Calculations on KHSe (R3m) with DFT (PBEsol) yield a lowest optical phonon frequency at Γ (imaginary shown as negative) of 89.54 1/cm, an average high-frequency dielectric constant of 3.353, an orientationally averaged refractive index in the long-wavelength limit of 1.831 and a birefringence (ne − no) of -0.063.
With DFT (r2SCAN), we obtain for La2TlO4F (C2/m) (remark: without LO-TO splitting) a highest-frequency Γ mode without LO–TO splitting of 484 1/cm.
Calculations on Nb3In (Pm-3n) (under biaxial strain of -0.5% in the (110) plane) with DFT (r2SCAN) yield an average DOS within approximately ±0.2 eV of the Fermi level of 1.443 states/eV per atom, an E(ε) − E(0) of -0.106 meV/atom and an average in-plane stress (tensile positive) of 0.310 GPa.
With hybrid DFT (HSE06), we obtain for IrAl2 (Immm) a calculated VBM–CBM gap of 0.0 eV.
With DFT-LDA, we obtain for AgZn4Al2 (C2/m) (remark: doubtful) an average DOS within approximately ±0.2 eV of the Fermi level of 0.335 states/eV per atom.
With hybrid DFT (HSE06), we obtain for Ga2Al4AsSb5 (P3m1) a calculated min. direct gap of 0.923 eV and a harmonic mean of the directional hole effective masses of 0.165 m₀.
With MEAM (force field), we obtain for L12 TiPd3 (Pm-3m) (remark: without LO-TO splitting) a highest-frequency Γ mode without LO–TO splitting of 260 1/cm.
Calculations on GeSi7 (Cm) (-2.4% biaxial strain in the (001) plane, other dimensions held) with GFN1-xTB (tight binding) (remark: without LO-TO splitting) yield a highest-frequency Γ mode without LO–TO splitting of 485 1/cm.
Calculations on Mg2RuGa3 (R-3m) with PBEsol+DMFT yield a largest local d moment surviving at long times in the paramagnet of 0.098 μ_B, a largest equal-time local magnetic moment of any d shell of 1.382 μ_B and a m*/m_band of 1.081.
Calculations on In2Al2PSb3 (R3m) with DFT (r2SCAN) yield a ΔHf of -0.3 eV per atom.
Calculations on Na2NiZnO4 (P2/m) (-2.4% [100] uniaxial strain) with HISS yield an E(ε) − E(0) of 4.332 meV/atom and a σ_uniaxial (tensile > 0) of -5.833 GPa.
Calculations on Li6S2Se (I4/mmm) with OFR2 yield a calculated min. direct gap of 3.600 eV.